{"compound": "ordered Hf₀.₂₅Ti₀.₇₅O₂", "space_group": "P2, #3", "method": "PBE", "atomic volume [Å³ per atom]": 11.0}
{"compound": "CrKNa₄O₄", "space_group": "Pmn2₁, #31", "method": "PBE+U", "atomic volume [Å³ per atom]": 15.4}
{"compound": "GaLiSTe", "space_group": "R3m, #160", "method": "revPBE+D3(BJ)", "CBM effective mass [m_0]": 0.28}
{"compound": "Al₂O₆PbSr", "space_group": "Imm2, #44", "method": "PBE+U", "remark": "doubtful: the gap is so narrow that the bands may be inverted", "hole effective mass (harmonic mean over directions) [m_0]": 1.081}
{"compound": "S₂Se₂SnZr", "system": "nanosheet", "method": "PBEsol", "wavenumber of the lowest-lying optical phonon at the Brillouin zone centre (negative if imaginary) [cm⁻¹]": 20.78}
{"compound": "HfTaS3Se", "space_group": "P3m1", "system": "-2.25% uniaxial strain along [1-100]", "method": "PBE+D3(BJ)", "lattice parameter a [Å]": 3.440, "unit-cell parameter c [Å]": 11.73, "D_calc [g/cm3]": 7.284, "mean nearest-neighbor separation [Å]": 2.509, "minimum first-shell coordination distance d_min of Hf [Å]": 2.504, "distance from hafnium to the furthest atom in its first coordination sphere [Å]": 2.521}
{"compound": "Pb2MgBr6", "space_group": "P-3m1", "method": "PW91", "hole effective mass (harmonic mean over directions) [m_0]": 1.665}
{"compound": "ordered Ga₀.₇₅Al₀.₂₅P₀.₇₅As₀.₂₅", "space_group": "R3m, #160", "system": "biaxially strained by -4.5% in the (11-20) plane", "method": "PW91", "hole effective mass (harmonic mean over directions) [m_0]": 0.268}